Simulation summary

Crystal & Space group & Case & Method & Remark & Result \\
\hline
Zr$_2$TiS$_3$Se$_3$ & - & substitutional tantalum impurity at the zirconium site (Ta$_{\mathrm{Zr}}$) (next to 3 S and 3 Se) in a sheet, 1 in 6 & r²SCAN+rVV10 & - & substitution energy 1.91 eV \\
Mg$_2$Sc$_2$Ir$_4$B(101) & I4/mmm, no. 139 & 9.4 Å film & r2SCAN meta-GGA & - & work function 4.06 eV \\
Ti2NiAl3 & P63/mmc & (10-10) surface, 8.8 Å film & MEAM (force field) & - & surface energy σ 1.89 J/m^2 \\
BaCu$_2$P$_4$ & Fddd, no. 70 & substitutional oxygen impurity at the phosphorus site (O$_{\mathrm{P}}$), 1 in 24 & r2SCAN meta-GGA & - & substitution energy -1.43 eV \\
Ba$_5$P$_4$(001) & Cmce, no. 64 & 12.5 Å film & mBEEF & - & IP 2.17 eV \\
Ti$_5$GeSi$_2$ & Fmmm, no. 69 & neutral nitrogen at an interstitial site (N$_{\mathrm{i}}$), 32-atom cell & r2SCAN meta-GGA & - & DOS near E$_F$ (about ±0.4 eV) 0.870 states/eV per atom \\
beta-MnO$_2$ & - & substitutional aluminum impurity at the manganese site (Al$_{\mathrm{Mn}}$), 1 in 8 & DFT (PBEsol) & - & DOS near E$_F$ (about ±0.4 eV) 0.290 states/eV per atom; spin polarisation near the Fermi level 9.22 %; cell spin magnetic moment 2.572 μ_B; largest on-site spin moment 2.120 μ_B \\
MoVTe4 & P-3m1 & Al substituting for V, 1 in 6 & HSE06 hybrid DFT & - & computed gap between the highest occupied and lowest unoccupied levels 0.000 eV; cell spin magnetic moment 6 μ_B; largest on-site spin moment 1.923 μ_B \\
Pt$_7$ZnSi$_2$ & I4/mmm, no. 139 & neutral silicon self-interstitial (Si$_{\mathrm{i}}$), 30-atom cell, from the pure elements & r²SCAN+SOC & doubtful: it includes the strain energy of another functional's geometry & ΔE$_f$ 0.76 eV \\
PH$_4$Br & P4/nmm, no. 129 & freestanding sheet, 1 layer & HISS & - & computed E$_g$ 5.88 eV \\
V & - & (111)-oriented slab, about 8 Å thick, with W for the outermost V & HISS & - & DOS near E$_F$ (about ±0.2 eV) 0.674 states/eV per atom \\
In$_3$Ga$_3$P$_2$As$_4$ & P3m1, no. 156 & substitutional mercury impurity at the indium site (Hg$_{\mathrm{In}}$) (next to 4 P), 1 in 9 & r2SCAN meta-GGA & - & substitution energy 1.61 eV \\
La$_3$InSn$_3$ & P$\bar{1}$, no. 2 & neutral missing indium atom (V$_{\mathrm{In}}$), 28-atom cell, from the pure elements & r2SCAN meta-GGA & - & ΔE$_f$ 1.01 eV \\
SiO$_2$ & P1, no. 1 & substitutional niobium impurity at the silicon site (Nb$_{\mathrm{Si}}$) (site 2 of 4), 5% Nb & r2SCAN meta-GGA & - & cell spin magnetic moment 1 μ_B \\
Au$_5$Ag & P$\bar{6}$2m, no. 189 & - & DFT (PBEsol) & - & ΔH$_f$ -0.02 eV per atom \\
Ti$_2$TaNbRu$_2$Al$_{10}$ & I4/mmm, no. 139 & - & SOGGA & - & computed E$_g$ 0.00 eV \\
TiMoS$_2$Se$_2$ & Pm, no. 6 & - & MS0 & - & DOS near E$_F$ (about ±0.4 eV) 0.197 states/eV per atom \\
CaZn3Ge2 & C2/m & (001) surface, 13.5 Å film & DFT (PBEsol) & - & work function 3.03 eV \\
KRuO$_3$ & R$\bar{3}$, no. 148 & neutral missing ruthenium atom (V$_{\mathrm{Ru}}$), 70-atom cell & HSE06 hybrid DFT & doubtful: the cells may differ in a second way, such as a distortion that only some of them made, so their differences needn't come from the stated change & DOS near E$_F$ (about ±0.4 eV) 0.177 states/eV per atom \\
Na$_2$ZnSiSe$_4$ & I$\bar{4}$, no. 82 & - & DFT-LDA & doubtful: it includes the strain energy of another functional's geometry & ΔH$_f$ -0.78 eV per atom \\
ordered Zr$_{0.5}$Ti$_{0.5}$Se$_2$ & P2/m, no. 10 & substitutional aluminum impurity at the zirconium site (Al$_{\mathrm{Zr}}$), 1 in 4 & rVV10 & - & substitution energy 2.37 eV \\
CaSiN$_2$ & I$\bar{4}$2d, no. 122 & substitutional bismuth impurity at the silicon site (Bi$_{\mathrm{Si}}$), 1 in 16 & HSE06 hybrid DFT & - & substitution energy 7.62 eV \\
RbCrSe$_2$(11$\bar{2}$0) & P$\bar{3}$m1, no. 164 & 7.6 Å film & HSEsol & - & computed E$_g$ 1.03 eV \\
Sc$_4$SnBiN$_2$ & P$\bar{6}$m2, no. 187 & - & DFT (PBEsol) & - & C$_{33}$ 207.5 GPa; C$_{44}$ 60.61 GPa; ν$_H$ 0.250; polycrystalline longitudinal elastic wave velocity v$_l$ 5.539 km/s; polycrystalline transverse sound velocity 3.199 km/s; Debye temperature from elastic constants 412.0 K \\
KBiSSe(11$\bar{2}$0) & R3m, no. 160 & 8.3 Å film & DFT (PBEsol) & - & surface energy σ 0.36 J/m^2 \\
Nb$_2$NiAl$_3$ & R$\bar{3}$m, no. 166 & - & r2SCAN meta-GGA & - & a 5.107 Å; unit-cell parameter c 11.79 Å; ρ$_{calc}$ 6.089 g/cm3; average distance from each atom to its closest neighbor 2.593 Å; mean Ni–neighbor distance (6 nearest neighbors) 2.456 Å \\
La$_2$BiO$_5$ & P1, no. 1 & - & HSE06 hybrid DFT & - & computed largest energy gap near the Fermi level 2.132 eV; computed gap between the highest occupied and lowest unoccupied levels 2.132 eV \\
SnPt$_2$Se$_6$ & P$\bar{3}$1m, no. 162 & freestanding sheet, 2 layers & mBEEF & - & IP 6.09 eV \\
orthorhombic WP(010) & - & 9.7 Å film & PET-OMat-S (machine-learned potential) & - & surface energy σ 1.87 J/m^2 \\
Ca$_2$Rh$_3$Zn & R$\bar{3}$m, no. 166 & - & HSEsol & - & DOS near E$_F$ (about ±0.4 eV) 0.411 states/eV per atom \\
In$_2$Al$_4$P$_5$Sb & Cm, no. 8 & neutral missing aluminum atom (V$_{\mathrm{Al}}$) (site 2 of 4), 36-atom cell, from the pure elements & DFT (PBEsol) & - & ΔE$_f$ 4.01 eV \\
CaVB$_4$(11$\bar{2}$0) & P6/mmm, no. 191 & 6.1 Å film & BEEF-vdW & - & work function 3.85 eV \\